r²SCAN+rVV10 gives Te replacing Se (site 1 of 4) in trigonal Bi4GeSe7 (space group P-3m1, No. 164) (1 in 21) a lattice constant a of 4.131 Å, a lattice constant c of 22.90 Å, a mean distance from the doped site to its 6 nearest neighbours of 3.162 Å and a change in volume per atom of 1.003 %.

r2SCAN predicts that Zr replacing Ca (site 1 of 3) in tetragonal ordered Sr0.25Ca0.75Mg (space group P4/mmm, No. 123) (8.33% Zr) has a lattice constant a of 5.644 Å, a lattice constant c of 8.030 Å, a mean distance from the doped site to its 8 nearest neighbours of 3.186 Å and a change in volume per atom of -2.306 %.

r2SCAN gives orthorhombic AgCu9 (space group Cmmm, No. 65) a lattice constant a of 3.654 Å, a lattice constant b of 18.06 Å, a lattice constant c of 3.652 Å, a density of 9.366 g/cm³, a mean distance to the nearest neighbour of 2.528 Å and a shortest distance between two atoms of 2.514 Å.

r2SCAN gives Cu at a substitutional site in alpha-Ta (1 in 32) a lattice constant a of 3.295 Å, a mean distance from the doped site to its 8 nearest neighbours of 2.813 Å and a change in volume per atom of -0.989 %.

r2SCAN gives Ga substituting for Au in Ca4AuAg2In (space group R-3m) (1 in 4) a lattice constant a of 5.247 Å, a lattice constant c of 25.61 Å, a mean distance from the doped site to its 8 nearest neighbours of 3.171 Å and a change in volume per atom of 0.466 %.

r2SCAN predicts that Rb2Zn3S4 (space group Ibam) has a lattice constant a of 5.745 Å, a lattice constant b of 11.11 Å and a lattice constant c of 13.54 Å.

r2SCAN gives tetragonal As4BeSn2Zn (space group I-4, No. 82) a lattice constant a of 5.730 Å and a lattice constant c of 11.55 Å.

r2SCAN gives Ag substituting for Ga in zinc-blende GaSb (space group F-43m) (12.5% Ag) a lattice constant a of 6.142 Å, a mean distance from the doped site to its 4 nearest neighbours of 2.673 Å and a change in volume per atom of 0.507 %.

r2SCAN predicts that Li replacing Mg (site 3 of 3) in orthorhombic AlMg2Pt3 (space group Cmmm, No. 65) (1 in 12) has a lattice constant a of 4.122 Å, a lattice constant b of 12.37 Å, a lattice constant c of 7.036 Å, a mean distance from the doped site to its 12 nearest neighbours of 2.809 Å and a change in volume per atom of -0.695 %.

r2SCAN predicts that HfTi4N5 (space group I4/mmm) has a lattice constant a of 3.045 Å, a lattice constant c of 21.56 Å, a density of 7.309 g/cm³, a mean distance to the nearest neighbour of 2.100 Å and a shortest distance between two atoms of 2.065 Å.

r2SCAN predicts that Nb substituting for Ta in TaRhNiZn (space group I-4m2) (1 in 8) has a lattice constant a of 3.884 Å, a lattice constant c of 7.254 Å, a mean distance from the doped site to its 12 nearest neighbours of 2.691 Å and a change in volume per atom of 0.062 %.

r2SCAN gives Mg2Ag5Cu (space group Pbam) a lattice constant a of 5.673 Å, a lattice constant b of 11.32 Å and a lattice constant c of 4.163 Å.

PBEsol gives tetragonal Ni5Pt3 (space group P4/mmm, No. 123) a lattice constant a of 2.654 Å, a lattice constant c of 13.95 Å, a density of 14.86 g/cm³, a mean distance to the nearest neighbour of 2.520 Å and a shortest distance between two atoms of 2.435 Å.

PBEsol gives Gd replacing Mo in trigonal MoP (space group P3m1, No. 156) (1 in 18) a lattice constant a of 3.234 Å, a lattice constant c of 3.195 Å, a mean distance from the doped site to its 6 nearest neighbours of 2.573 Å and a change in volume per atom of 2.409 %.

HSE06 gives LiLaO2 (space group P4/nmm) a lattice constant a of 3.531 Å, a lattice constant c of 9.267 Å, a density of 5.112 g/cm³, a mean distance to the nearest neighbour of 2.165 Å and a mean distance from La to its nearest neighbour of 2.124 Å.

r2SCAN gives hexagonal In3RhSc3Sn2 (space group P-62m, No. 189) a lattice constant a of 7.359 Å, a lattice constant c of 4.204 Å, a density of 6.903 g/cm³, a mean distance to the nearest neighbour of 2.803 Å and a shortest distance between two atoms of 2.744 Å.

r2SCAN gives tetragonal Al3Ni2Ru (space group P4/mmm, No. 123) a lattice constant a of 2.968 Å, a lattice constant c of 8.393 Å, a density of 6.726 g/cm³, a mean distance to the nearest neighbour of 2.510 Å and a shortest distance between two atoms of 2.487 Å.

r2SCAN predicts that orthorhombic Co3In2Ni3 (space group Amm2, No. 38) has a lattice constant a of 4.202 Å, a lattice constant b of 5.318 Å and a lattice constant c of 9.318 Å.

PBEsol predicts that tetragonal NiSi2 (space group I4/mmm, No. 139) (under -0.75% of biaxial strain in the (001) plane) has a lattice constant a of 3.783 Å and a lattice constant c of 5.446 Å.

r2SCAN predicts that Sn replacing Sb (site 2 of 2) in trigonal ordered GaP0.5Sb0.5 (space group P3m1, No. 156) (1 in 8) has a lattice constant a of 4.068 Å, a lattice constant c of 13.58 Å, a mean distance from the doped site to its 4 nearest neighbours of 2.565 Å and a change in volume per atom of -0.308 %.

r²SCAN+D3(BJ) gives Sc replacing Mo (site 1 of 2) in monoclinic ordered W0.5Mo0.5S2 (space group Cm, No. 8) (1 in 6) a lattice constant a of 5.555 Å, a lattice constant b of 3.207 Å, a lattice constant c of 24.47 Å, a mean distance from the doped site to its 6 nearest neighbours of 2.507 Å and a change in volume per atom of 1.168 %.

HSE06 predicts that Te replacing Cl (site 2 of 2) in monoclinic AuCl2IRb4 (space group P2/m, No. 10) (1 in 8) has a lattice constant a of 8.629 Å, a lattice constant b of 4.974 Å, a lattice constant c of 8.591 Å, a mean distance from the doped site to its 6 nearest neighbours of 3.659 Å and a change in volume per atom of 2.345 %.

r²SCAN+D3(BJ) gives Cl replacing S (site 2 of 8) in trigonal S8SnTi2Zr (space group P3m1, No. 156) (1 in 24) a lattice constant a of 3.538 Å, a lattice constant c of 23.47 Å, a mean distance from the doped site to its 3 nearest neighbours of 2.661 Å and a change in volume per atom of -0.316 %.

r2SCAN predicts that vanadium replacing Cr in MoSi2-type AlCr2 (1 in 18) has a lattice constant a of 2.942 Å, a lattice constant c of 8.620 Å, a mean distance from the doped site to its 4 nearest neighbours of 2.381 Å and a change in volume per atom of 0.722 %.

r2SCAN gives I substituting for Te (site 1 of 2) in Cd2Zn2SeTe3 (space group C2) (1 in 12) a lattice constant a of 13.80 Å, a lattice constant b of 6.310 Å, a lattice constant c of 6.298 Å, a mean distance from the doped site to its 4 nearest neighbours of 2.979 Å and a change in volume per atom of 1.948 %.

r2SCAN predicts that Ag substituting for Bi (site 1 of 2) in rhombohedral BaBiO3 (space group R-3) (12.5% Ag) has a lattice constant a of 6.128 Å, a lattice constant c of 14.90 Å, a mean distance from the doped site to its 6 nearest neighbours of 2.253 Å and a change in volume per atom of -2.558 %.

r2SCAN predicts that Li replacing Au in tetragonal AuCaGa6 (space group P4/mmm, No. 123) (1 in 4) has a lattice constant a of 4.460 Å, a lattice constant c of 7.802 Å, a mean distance from the doped site to its 8 nearest neighbours of 2.544 Å and a change in volume per atom of -0.415 %.

r2SCAN predicts that Bi replacing Se in cubic ordered Mg0.25Cd0.75Se (space group P-43m, No. 215) (1 in 16) has a lattice constant a of 6.124 Å, a mean distance from the doped site to its 4 nearest neighbours of 2.824 Å and a change in volume per atom of 1.876 %.

r2SCAN predicts that Zr substituting for Ni (8-fold site) in Ti3Ni4 (space group R-3) (12.5% Zr) has a lattice constant a of 11.39 Å, a lattice constant c of 5.101 Å, a mean distance from the doped site to its 8 nearest neighbours of 2.661 Å and a change in volume per atom of 6.136 %.

r2SCAN gives tetragonal SbZr2 (space group I4/mmm, No. 139) a lattice constant a of 4.127 Å and a lattice constant c of 15.98 Å.

r2SCAN gives O substituting for N (site 1 of 3) in ZrNb2N3 (space group P-6m2) (1 in 24) a lattice constant a of 3.026 Å, a lattice constant c of 16.77 Å, a mean distance from the doped site to its 6 nearest neighbours of 2.275 Å and a change in volume per atom of 0.117 %.

r2SCAN predicts that Y replacing Ru in FeSi-type RuSi (1 in 16) has a lattice constant a of 4.754 Å, a mean distance from the doped site to its 13 nearest neighbours of 2.816 Å and a change in volume per atom of 2.889 %.